DFT results

- 4H-silicon carbide [#186], carbon-site chlorine (ClC), 4H polytype, charge 0, spin 1/2, on the hexagonal site of C, about Cs symmetry, nucleus: Cl with 3 Si at 2.20 to 2.51 Å, part of the defect, 2.51 Å from the atom with the most spin: DD-PBE0 on HSE06 geometries (remark: the isotropic part lacks core polarization) isotropic hyperfine parameter A_iso of chlorine-35 41.9 MHz, anisotropic ³⁵Cl hyperfine parameter b (A∥ = a + 2b) 2.19 MHz